Task: estimate the DD-PBE0 on HSE06 geometries result for a Li dopant on an Al site in AlN (charge 0, spin 1, about Cs symmetry, nucleus: Al with 4 N at 1.87 to 1.91 Å, 1.91 Å from the atom with the most spin) (remark: the isotropic part lacks core polarization).
Answer: isotropic hyperfine parameter a for ²⁷Al -11.7 MHz and ²⁷Al anisotropic hyperfine constant b (A∥ = a + 2b) 0.66 MHz